First-principles data

With r2SCAN+U, we obtain for FeO<sub>4</sub>Ta (Cmm2, orthorhombic) a mean Bader basin volume (Fe) of 7.6 Å³, a mean Bader basin volume (Ta) of 9.0 Å³ and a mean Bader basin volume (O) of 12.6 Å³.
With r2SCAN, we obtain for Ce<sub>6</sub>In<sub>5</sub>Pd<sub>12</sub> (P6<sub>3</sub>/mcm, hexagonal) a mean Bader basin volume (Ce) of 20.3 Å³, a mean Bader basin volume (Pd) of 21.4 Å³ and a mean Bader basin volume (In) of 20.0 Å³.
Calculations on AuCa<sub>3</sub>Si<sub>3</sub> (C2/m, monoclinic) with r2SCAN yield a mean Bader basin volume (Ca) of 14.4 Å³, a mean Bader basin volume (Au) of 28.9 Å³ and a mean Bader basin volume (Si) of 28.7 Å³.
Calculations on AuInLaSr (F-43m, cubic) with r2SCAN yield a mean Bader basin volume (Sr) of 19.7 Å³, a mean Bader basin volume (La) of 25.7 Å³, a mean Bader basin volume (Au) of 36.0 Å³ and a mean Bader basin volume (In) of 37.0 Å³.
Calculations on ClNRa<sub>2</sub> (R-3m, rhombohedral) with r2SCAN+rVV10 yield a mean Bader basin volume (Ra) of 31.8 Å³, a mean Bader basin volume (N) of 21.9 Å³ and a mean Bader basin volume (Cl) of 34.4 Å³.
With r2SCAN, we obtain for Co<sub>5</sub>Sb<sub>5</sub>Ta<sub>4</sub> (I-4, tetragonal) a mean Bader basin volume (Ta) of 15.2 Å³, a mean Bader basin volume (Co) of 14.8 Å³ and a mean Bader basin volume (Sb) of 23.8 Å³.
Calculations on Mg<sub>3</sub>Sr (Fm-3m, cubic) with r2SCAN yield a mean Bader basin volume (Sr) of 22.6 Å³ and a mean Bader basin volume (Mg) of 30.2 Å³.
With r2SCAN, we obtain for Ce(PO4)Cl (C2/m) a mean Bader basin volume (Ce) of 15.6 Å³, a mean Bader basin volume (P) of 2.8 Å³, a mean Bader basin volume (O) of 15.0 Å³ and a mean Bader basin volume (Cl) of 27.4 Å³.
Calculations on Fr<sub>2</sub>S<sub>4</sub>Si (C2/m, monoclinic) with r2SCAN+rVV10 yield a mean Bader basin volume (Fr) of 42.7 Å³, a mean Bader basin volume (Si) of 5.9 Å³ and a mean Bader basin volume (S) of 33.1 Å³.
With r2SCAN, we obtain for Ca2Ni2Ge (C2/c) a mean Bader basin volume (Ca) of 14.1 Å³, a mean Bader basin volume (Ni) of 20.5 Å³ and a mean Bader basin volume (Ge) of 25.0 Å³.
With r2SCAN+rVV10, we obtain for Ba<sub>2</sub>PaS<sub>6</sub>Sc (P2<sub>1</sub>/c, monoclinic) a mean Bader basin volume (Ba) of 26.9 Å³, a mean Bader basin volume (Sc) of 10.0 Å³, a mean Bader basin volume (Pa) of 18.2 Å³ and a mean Bader basin volume (S) of 29.7 Å³.
With r2SCAN, we obtain for As<sub>6</sub>O<sub>11</sub>Sr<sub>2</sub> (P1, triclinic) a mean Bader basin volume (Sr) of 17.2 Å³, a mean Bader basin volume (As) of 17.4 Å³ and a mean Bader basin volume (O) of 14.7 Å³.